{"formula": "tetragonal Pt9CuZn2", "sg": "P4/mmm, #123", "xc": "DFT (PBEsol)", "DOS within ~0.4 eV of EF [states/eV per atom]": 0.761}
{"formula": "cubic Ag7Al", "sg": "Fm-3m, #225", "case": "neutral aluminum self-interstitial (Al_i), 32-atom cell", "xc": "r2SCAN+rVV10", "DOS within ~0.4 eV of EF [states/eV per atom]": 0.269}
{"formula": "orthorhombic RhPt2Zn", "sg": "Cmmm, #65", "case": "neutral zinc vacancy defect (Vac_Zn), 32-atom cell", "xc": "HISS", "DOS within ~0.4 eV of EF [states/eV per atom]": 0.543}
{"formula": "tetragonal CaSn2Sb", "sg": "P4/mmm, #123", "case": "neutral oxygen in an interstitial position (O_i), 32-atom cell", "xc": "rMS-RPBEl", "DOS within ~0.4 eV of EF [states/eV per atom]": 0.465}
{"formula": "rhombohedral CaFe2BiO6", "sg": "R3, #146", "xc": "r2SCAN meta-GGA", "DOS within ~0.4 eV of EF [states/eV per atom]": 0.195, "spin polarization near the Fermi level [%]": 26.01, "largest atomic spin magnetic moment [μB]": 3.740}
{"formula": "trigonal Ti6N2O", "sg": "P-31m, #162", "case": "neutral titanium self-interstitial (Ti_i), 27-atom cell", "xc": "r2SCAN meta-GGA", "DOS within ~0.4 eV of EF [states/eV per atom]": 0.591}
{"formula": "Ni9InSn2", "sg": "P4/mmm", "case": "neutral Ni vacancy (site 3 of 4), 48-atom cell", "xc": "DFT (PBEsol)", "DOS within ~0.4 eV of EF [states/eV per atom]": 1.056, "spin polarization near the Fermi level [%]": -6.19, "largest atomic spin magnetic moment [μB]": 0.097}
{"formula": "tetragonal CaCu2Sb2O4Se2", "sg": "I4/mmm, #139", "case": "neutral copper vacancy defect (Vac_Cu), 44-atom cell", "xc": "r2SCAN+D3(BJ)-ATM", "DOS within ~0.4 eV of EF [states/eV per atom]": 0.363}
{"formula": "cubic Ti2Ir6B", "sg": "Fm-3m, #225", "case": "scandium at the titanium position (Sc_Ti), 1 in 8", "xc": "HSE06 hybrid DFT", "DOS within ~0.4 eV of EF [states/eV per atom]": 0.250}
{"formula": "tetragonal Ti2PdIn", "sg": "P4/mmm, #123", "case": "neutral palladium vacancy defect (Vac_Pd), 32-atom cell", "xc": "r2SCAN meta-GGA", "DOS within ~0.4 eV of EF [states/eV per atom]": 1.135}
{"formula": "monoclinic GeSi4C2", "sg": "Cm, #8", "case": "arsenic at the silicon position (As_Si) (site 5 of 8), 1 in 24", "xc": "DFT-LDA", "DOS within ~0.4 eV of EF [states/eV per atom]": 0.185}
{"formula": "NbWMo2", "sg": "P4/mmm", "case": "neutral Mo-on-W antisite, 32-atom cell", "xc": "DFT (PBEsol)", "DOS within ~0.4 eV of EF [states/eV per atom]": 0.506}
{"formula": "Pd3Au2Al", "sg": "Cmmm", "xc": "vdW-DF3-opt1", "DOS within ~0.4 eV of EF [states/eV per atom]": 0.297}
{"formula": "Ni2Cu7", "sg": "P-62m", "case": "Pd substituting for Cu (13-fold site), 7.14% Pd", "xc": "r2SCAN+rVV10", "DOS within ~0.4 eV of EF [states/eV per atom]": 0.649}
{"formula": "Mg3IrCu2", "sg": "P-3m1", "xc": "TM", "DOS within ~0.4 eV of EF [states/eV per atom]": 0.321}
{"formula": "tetragonal Ba2Mg4Sn3Sb", "sg": "P-4m2, #115", "xc": "HSE06 hybrid DFT", "DOS within ~0.4 eV of EF [states/eV per atom]": 0.181}
{"formula": "B2 NiAl", "sg": "Pm-3m, #221", "case": "tantalum at the nickel position (Ta_Ni), 1 in 16", "xc": "r2SCAN meta-GGA", "DOS within ~0.4 eV of EF [states/eV per atom]": 0.514}
{"formula": "triclinic GaSn7Si6Ge10", "sg": "P1, #1", "case": "far pair", "xc": "SCAN", "remark": "doubtful", "DOS within ~0.4 eV of EF [states/eV per atom]": 0.112}
{"formula": "cubic NiSn2", "sg": "Fm-3m, #225", "case": "neutral antisite tin on the nickel sublattice (Sn_Ni), 24-atom cell", "xc": "r2SCAN+SOC", "remark": "doubtful", "DOS within ~0.4 eV of EF [states/eV per atom]": 0.443}
{"formula": "orthorhombic MgPt7Ge2Bi2", "sg": "Fmmm, #69", "case": "antimony at the germanium position (Sb_Ge), 1 in 4", "xc": "r2SCAN meta-GGA", "DOS within ~0.4 eV of EF [states/eV per atom]": 0.486}
{"formula": "CaPd4Au8", "sg": "C2/m", "case": "neutral Au interstitial, 26-atom cell", "xc": "HSE06 hybrid DFT", "DOS within ~0.4 eV of EF [states/eV per atom]": 0.264}
{"formula": "YScPt2", "sg": "P21/m", "xc": "HSE06 hybrid DFT", "DOS within ~0.4 eV of EF [states/eV per atom]": 0.434}
{"formula": "monoclinic Y4AgSeS2", "sg": "P2/m, #10", "case": "tellurium at the sulfur position (Te_S) (site 2 of 2), 1 in 8", "xc": "DFT-LDA", "DOS within ~0.4 eV of EF [states/eV per atom]": 0.543}
{"formula": "monoclinic BaIrPtS4O2", "sg": "C2, #5", "xc": "OFR2", "DOS within ~0.4 eV of EF [states/eV per atom]": 0.687}